compound  symmetry  system  theory  result
rhombohedral Zr5C4  R-3m  (10-11) slab, 5.7 Å film  HSE  E_vac − EF 3.33 eV
ordered InSe0.75S0.25  -  ultrathin sheet  HSE12s  conduction band minimum below the vacuum level 4.20 eV
Mg2RhGa  P63/mmc  neutral Rh-on-Mg antisite, 32-atom cell  r²SCAN  average outward breathing displacement of the defect's nearest neighbours -0.131 Å; max. displacement of host atoms 0.566 Å
orthorhombic LaCuAu2  Cmcm  -  r²SCAN  DOS within ~0.4 eV of EF 0.444 states/eV per atom; VRH shear modulus G 25.37 GPa; E_VRH 69.13 GPa; formation energy referenced to the P63/mmc phases of LaAu3 and LaCu3 -30.03 meV/atom; Hill-averaged Poisson ratio 0.363; aggregate compressional wave velocity VP 3.203 km/s